Computed values

Q: What does binary-encounter-Bethe (BEB) theory on G0W0 levels//ωB97X-D3(BJ) give for gaseous Mn(EtCp) (name: (ethylcyclopentadienyl)manganese) (remark: not checked against measurements)?
A: The maximum total electron ionization cross section σ$_{max}$ is 21.7 Å² and the electron ionization (EI) cross-section peak energy is 72 eV.

Q: What does RPBE//rev-vdW-DF2 give for the reaction Ti(N(CH3)2)3Cp(g) + (CH3)3CNH2(g) → TiN(s) + CpH(g) + CH3C(CH2)CH3(g) + 3 CH3NCH2(g) + 5/2 H2(g) (remark: this method missed its lab check, putting depositions too far uphill)?
A: The ΔE$_{el}$ for the reaction is 2.75 eV, the reaction free energy at 200 °C with each gas at 1 bar is -1.96 eV, the reaction free energy at 300 °C with each gas at 1 bar is -2.75 eV and the reaction free energy at 400 °C with each gas at 1 bar is -3.55 eV.

Q: What does r2SCAN+rVV10 give for the 5-cation-layer CeO$_{2}$(111) slab (fluorite, Fm-3m) in vacuum (with 3 adsorbed HCl per face in a 51 Å² surface unit cell) (remark: not checked against measurements; sensitive to the arrangement of H; the k-mesh can miss a band edge)?
A: The mean electron affinity χ of the two faces, referenced to the bulk conduction band minimum is 6.24 eV.

Q: What does DFT-r2SCAN give for a Zn atom (bonded to 4 O; 2.54 Å from the defect) at interstitial H (charge +1; as a hydroxyl; nearest metals Zn at 2.3 Å, Zn at 2.4 Å, Zn at 2.5 Å, Zn at 2.5 Å and Zn at 2.8 Å) in amorphous In-Zn oxide (In:Zn = 1:5) (remark: such values missed their lab check; a learned potential made the glass)?
A: The ⁶⁷Zn NQCC (C_Q) is 19.9 MHz and the EFG asymmetry parameter η is 0.48.

Q: What does rev-vdW-DF2//r2SCAN+rVV10 give for the reaction N-InMe(NH2)* + NH3 → N-In(NH2)2* + CH4 (co-reactant's ligand exchange; following N-H* + InMe3 → N-InMe2* + CH4 and then N-InMe2* + NH3 → N-InMe(NH2)* + CH4; the grafted In is bonded to one N and two NH2 of the surface) on β-Si$_{3}$N$_{4}$(0001) slab with 6.0 NH$_{2}$ and 6.0 NH surface sites per nm² (periodic cell with a 1.50 nm² cross section) (remark: r2SCAN+rVV10 missed its lab check on barriers)?
A: The reaction barrier with respect to the adsorbed initial state is 1.53 eV, the ΔE‡ relative to separated reactants is 1.15 eV and the reverse activation energy relative to the adsorbed products is 1.76 eV.

Q: What does HSE06-D3(BJ) on r2SCAN+rVV10 geometries give for an antiparallel bilayer of H-WTe2 on SnS2 in AbC BaB stacking (stacking listed bottom to top, anions in uppercase, layers strained to a common in-plane lattice constant) (remark: not checked against measurements; rough, as the gap is nearly or fully closed)?
A: The electrostatic potential of the top vacuum region relative to the bottom one is -30.1 mV.

Q: What does transition-state theory on HSE06-D3(BJ)//r2SCAN+rVV10 with a ωB97M-V cluster correction give for the reaction CH2CH(CH3)2* → H* + CH2C(CH3)2(g) (β-hydride elimination; the group's β H atom goes to the Ge atom that bore the alkyl) at the two atoms of one dimer (Ge-CH2CH(CH3)2 and Ge-H) on otherwise H-covered Ge(001)-2×1 (2.56 nm² cell) (remark: not checked against measurements)?
A: The decadic logarithm of the kinetic constant for passing over the barrier, k in s⁻¹, at 300 °C is -13.9, the decadic logarithm of the kinetic constant for passing over the barrier, k in s⁻¹, at 400 °C is -9.8 and the decadic logarithm of the kinetic constant for passing over the barrier, k in s⁻¹, at 500 °C is -6.7.

Task: estimate the one-shot HSE06 on r2SCAN+rVV10 orbitals and geometries result for a t-ZrO$_{2}$ (101) slab in vacuum (P42/nmc, 6 cation layers) (indexed on a 3.6 × 3.6 × 5.2 Å cell, with 2 H2O taken up on each face, doped with 1 La for Zr and 1 interstitial H per 45 Å² cell, dopants in the outermost cation layer) (remark: not checked against measurements; includes a lasting rearrangement of the host).
Answer: ΔE$_{sol}$ (host + hexagonal La$_{2}$O$_{3}$ + H$_{2}$O → doped host + monoclinic ZrO$_{2}$) -1.568 eV per La

Q: What does r2SCAN+rVV10 give for 4H-SiC(000-1), with one H on each top C atom, after adsorbing 2.0 H per nm² (0.98 nm² cell) (remark: a rebuilt layer, which a real surface needn't reach; from a provisional projection; on the hexagonally stacked one of this polytype's two terraces)?
A: The ⟨ICOHP⟩ of H–Si bonds, added H bound to 1 Si is -6.47 eV and the mean H-Si bond order (ICOBI) for added H bonded to 1 Si is 0.90.

Task: estimate the harmonic transition-state theory on r2SCAN+rVV10//rev-vdW-DF2 result for surface decomposition of SiI$_{2}$* to SiI* + I* on the Si termination of Mo$_{5}$Si$_{3}$(110) (remark: the same calculation in rev-vdW-DF2 missed its lab check on barriers).
Answer: log10 of the forward rate coefficient in s⁻¹ at 200 °C 8.8, log10 of the forward rate coefficient in s⁻¹ at 300 °C 9.5, log10 of the forward rate coefficient in s⁻¹ at 400 °C 9.9, common logarithm of the rate constant of the back reaction in s⁻¹ per site, at 300 °C and unit coverages 3.5 and log10 of the probability of reaction per surface impingement from the gas at 300 °C 0.0

Q: What does harmonic transition-state theory on rev-vdW-DF2 give for the reaction Ru(acac)* → Ru(CH3C(O)CHC(CH2)O)* + H* on Al/Ru-terminated RuAl(110) (acac: acetylacetonate) (remark: this method missed its lab check on barriers)?
A: The log10 of the forward rate coefficient in s⁻¹ at 200 °C is 11.1, the log10 of the forward rate coefficient in s⁻¹ at 300 °C is 11.3, the log10 of the forward rate coefficient in s⁻¹ at 400 °C is 11.5 and the common logarithm of the rate constant of the back reaction in s⁻¹ per site, at 300 °C and unit coverages is 6.6.

Q: What does optB88-vdW//rev-vdW-DF2 give for HCl/Si-terminated NiSi$_{2}$(111) with an H precoverage of 7.8 nm⁻² (simulation cell of 1.15 nm² in the surface plane) (remark: the same calculation in rev-vdW-DF2 missed its lab check on clean surfaces)?
A: The adsorbate binding energy (negative = attractive) is -0.18 eV and the adsorption energy penalty vs. the clean surface (positive = weaker binding) is 0.05 eV.

Q: What does dielectric-dependent range-separated hybrid r2SCAN give for an adatom of Ge on free-standing monolayer 2H-MoSe2 (remark: such values missed their lab check)?
A: The (2+/1+) charge transition level above the VBM is 0.43 eV, the (2+/1+) charge transition level below the CBM is 2.00 eV, the ε(+2/+1) vs. vacuum is -5.55 eV, the (1+/0) charge transition level above the VBM is 1.04 eV, the (1+/0) charge transition level below the CBM is 1.40 eV and the ε(+1/0) vs. vacuum is -4.95 eV.

Q: What does DFT-HSE06 give for a Sb substitutional next to an As substitutional in diamond cubic silicon [Fd$\bar{3}$m, No. 227] (overall spin moment 0 μB when the defect charge is +2, 1 μB when it is +1) (remark: the pair isn't bound at some charges; such barriers missed their lab check, and real ones can be far lower)?
A: The nonradiative electron capture barrier in the Marcus approximation, charge state +2 before capture is 0.31 eV, the classical hole-capture energy barrier from the crossing of the configuration-coordinate curves, initial charge +1 is 0.75 eV and the Marcus barrier for hole capture in charge state +1 is 1.87 eV.

Task: estimate the DFT-HSE06 result for Mn on the Ga site next to Be on the Ga site in wurtzite gallium(III) nitride (charge +1, spin 1, about Cs symmetry, nucleus: Ga with 4 N at 1.93 to 2.02 Å, 3.2 Å from the atom with the most spin, mean of 2 alike) (remark: the isotropic part lacks core polarization).
Answer: principal value of A(⁶⁹Ga) closest to zero 25.8 MHz, intermediate-magnitude principal value of the ⁶⁹Ga hyperfine tensor 26.0 MHz and gallium-69 hyperfine parameter along the principal axis of strongest coupling 30.8 MHz

Task: estimate the HISS result for an As vacancy near the interface of Al$_{2}$O$_{3}$ on As-terminated GaAs(001) (3.6 Å into the GaAs from interface 1, the upper As-terminated (001) face of GaAs against Al2O3, at a site bonded to 4 Ga) (remark: one site in one model; includes a wider rearrangement of the stack; the defect moves or rebonds away from this site; not converged with the cell's size; the same calculation in HSE06 missed its lab check).
Answer: (+1/-1) charge transition level above the VBM of GaAs 0.81 eV